ScHf4Al (space group C2/m, monoclinic) / r2SCAN / L* value 80 / CIE a* 0.00 / CIELAB b* (+ yellow, − blue) 2 / C*_ab 2
Sr3Pt4Ga4 (space group Immm, orthorhombic) / r2SCAN / L* value 80 / CIE a* -2 / CIELAB b* (+ yellow, − blue) 8 / C*_ab 8
Ni2BiAs (space group Pbcm, orthorhombic) / r2SCAN / L* value 80 / CIE a* 3 / CIELAB b* (+ yellow, − blue) 9 / C*_ab 9
CaCu3P2 (space group C2/m, monoclinic) / r2SCAN / L* value 71 / CIE a* -1 / CIELAB b* (+ yellow, − blue) 0.00 / C*_ab 1
Nb3ZnC (space group Cmcm, orthorhombic) / r2SCAN / L* value 77 / CIE a* 0.00 / CIELAB b* (+ yellow, − blue) 1 / C*_ab 1
PdAu (space group P2/m, monoclinic) / r2SCAN / L* value 80 / CIE a* 1 / CIELAB b* (+ yellow, − blue) 5 / C*_ab 5
KZnBi (space group P63/mmc, hexagonal) / r2SCAN+rVV10 / L* value 70 / CIE a* -1 / CIELAB b* (+ yellow, − blue) -3 / C*_ab 3
La2Ge3 (space group Immm, orthorhombic) / r2SCAN / L* value 78 / CIE a* 1 / CIELAB b* (+ yellow, − blue) 1 / C*_ab 1
Hf3Mo2Au (space group P4/mmm, tetragonal) / r2SCAN / L* value 73 / CIE a* 7 / CIELAB b* (+ yellow, − blue) 1 / C*_ab 7
La2RuAgN (space group P4/mmm) / r2SCAN / L* value 80 / CIE a* -1 / CIELAB b* (+ yellow, − blue) 10 / C*_ab 10
Sc2AsSe (space group Pmmn, orthorhombic) / r2SCAN / L* value 60 / CIE a* -1 / CIELAB b* (+ yellow, − blue) -6 / C*_ab 6
V4W2Al3 (space group P-1, triclinic) / r2SCAN / L* value 78 / CIE a* 0.00 / CIELAB b* (+ yellow, − blue) 0.00 / C*_ab 1
CuScTiS4 (space group Imma, orthorhombic) / r2SCAN / L* value 67 / CIE a* 0.00 / CIELAB b* (+ yellow, − blue) 13 / C*_ab 13
Zr3Ru2Pd (space group P4/mmm, tetragonal) / r2SCAN / L* value 76 / CIE a* 1 / CIELAB b* (+ yellow, − blue) 6 / C*_ab 6
Sr2AgAu6Si (space group C2/m) / r2SCAN / L* value 81 / CIE a* 2 / CIELAB b* (+ yellow, − blue) 2 / C*_ab 3
MgIrPtAl (space group F-43m, cubic) / r2SCAN / L* value 79 / CIE a* 2 / CIELAB b* (+ yellow, − blue) 5 / C*_ab 5